{"compound": "C15 TaV2", "system": "Sc incorporated on the Ta sublattice, 1 in 8", "method": "HSE06", "density of states within about 0.4 eV of the Fermi level [states/eV per atom]": 1.033}
{"compound": "Mg3Y3PdCuAl", "space_group": "P3", "system": "neutral Y interstitial, 27-atom cell", "method": "r²SCAN", "largest shift of a host atom [Å]": 2.676}
{"compound": "barium calcium fluoride (Ba2CaF6)", "space_group": "Immm, orthorhombic", "method": "HISS", "calculated smallest direct gap [eV]": 9.758}
{"compound": "LaSc5Al4 intermetallic", "space_group": "P4/mmm, tetragonal", "system": "Y incorporated on the La sublattice, 1 in 4", "method": "r²SCAN", "lattice constant a [Å]": 3.376, "lattice constant c [Å]": 18.76, "mean distance from the doped site to its 12 nearest neighbours [Å]": 3.468, "change in volume per atom [%]": -0.420}
{"compound": "Pt5Pd2Zn intermetallic", "space_group": "Pbam, orthorhombic", "system": "Ag incorporated on the Pd sublattice, 1 in 8", "method": "LDA", "density of states within about 0.4 eV of the Fermi level [states/eV per atom]": 1.092}
{"compound": "BaMnWO6", "space_group": "P312", "system": "neutral Ba interstitial, 27-atom cell", "method": "MS-B86bl", "net spin moment of the cell [μB]": 11, "largest spin moment on one atom [μB]": 4.439}
{"compound": "CaYAgS3", "space_group": "P21/m", "system": "(001) surface, 8.8 Å film", "method": "PET-MAD-S 1.6 (machine-learned potential)", "surface energy [J/m2]": 0.52}
{"compound": "Co5Ni2 intermetallic", "space_group": "C2/m, monoclinic", "system": "(001) surface, 16.2 Å film", "method": "r²SCAN+rVV10", "work function [eV]": 4.32}
{"compound": "In4Al3P4As3", "space_group": "Cm, monoclinic", "system": "Se incorporated on the As sublattice (site 2 of 3), 1 in 9", "method": "PBEsol", "substitution energy [eV]": 0.20}
{"compound": "Ti3Ru intermetallic", "space_group": "Immm, orthorhombic", "method": "optB88-vdW", "density of states within about 0.2 eV of the Fermi level [states/eV per atom]": 1.123, "mean Fermi velocity [10⁵ m/s]": 2.657}
{"compound": "Hf2VSe3Te3", "space_group": "Cm", "method": "rVV10", "formation energy [eV/atom]": -0.79}
{"compound": "ytterbium ruthenium silicide (YbRu2Si2)", "space_group": "I4/mmm, tetragonal", "system": "(100) surface, 6.2 Å film", "method": "HSEsol", "remark": "doubtful", "density of states within about 0.2 eV of the Fermi level [states/eV per atom]": 0.400}
{"compound": "RbInMo2O8", "space_group": "P-3m1", "system": "N substituting for O (1-fold site), 1 in 24", "method": "HSE06", "remark": "doubtful: it includes the strain energy of another functional's geometry", "substitution energy [eV]": 5.36}
{"compound": "V11Co intermetallic", "space_group": "Immm, orthorhombic", "system": "(001) surface, 12.3 Å film", "method": "HSE06", "remark": "doubtful: it includes the strain energy of another functional's geometry", "surface energy [J/m2]": 2.93}
{"compound": "CrFe2Al intermetallic", "space_group": "P4/mmm, tetragonal", "system": "(110) surface, 7.8 Å film", "method": "SevenNet-l3i5 (machine-learned potential)", "surface energy [J/m2]": 1.96}
{"compound": "BaCrO4", "space_group": "I41/amd", "system": "(110) surface, 5.6 Å film", "method": "PBEsol", "ionization potential [eV]": 6.80}
{"compound": "L12 Co3Pd", "method": "PBEsol+DMFT", "largest lasting moment of a d shell in the paramagnet [μB]": 1.402, "largest instantaneous moment of a d shell [μB]": 1.811, "mass enhancement of the quasiparticles": 4.197}
{"compound": "gadolinium copper sulfide (GdCuS2)", "space_group": "P21/c, monoclinic", "system": "(100) surface, 12.5 Å film", "method": "HSE12s", "ionization potential [eV]": 5.02}
{"compound": "NbPd8 intermetallic", "system": "(100)-cut slab, about 8 Å thick ({110} on the underlying cubic axes)", "method": "HSE06", "calculated band gap [eV]": 0.00}
{"compound": "titanium tungsten molybdenum sulfide (Ti2WMoS8)", "space_group": "Pmm2, orthorhombic", "system": "neutral S vacancy (next to 2 Ti and 1 W), 24-atom cell, from the pure elements", "method": "r²SCAN+D3(BJ)", "formation energy [eV]": 2.14}
{"compound": "titanium vanadium carbide (TiV2C2)", "system": "(11-20)-cut slab, about 7 Å thick (on the ordered crystal's own axes), with Zr for the outermost Ti", "method": "HSE06", "magnetic moment [μB/atom]": 0.18}
{"compound": "Ag3PS4 (silver thiophosphate)", "space_group": "Pmn21, orthorhombic", "system": "Si incorporated on the S sublattice (site 2 of 3), 1 in 16", "method": "r²SCAN", "mean distance from the doped site to its nearest neighbour [Å]": 2.274, "change in volume per atom [%]": -0.616}
{"compound": "zinc metagermanate ilmenite(10-11) surface", "system": "8.2 Å film", "method": "LDA", "electron affinity [eV]": 5.37}
{"compound": "BaAu4As2", "system": "(100) film, about 12 Å thick (on the ordered crystal's own axes), with Ag for the outermost Au", "method": "HSE06", "density of states within about 0.2 eV of the Fermi level [states/eV per atom]": 0.122}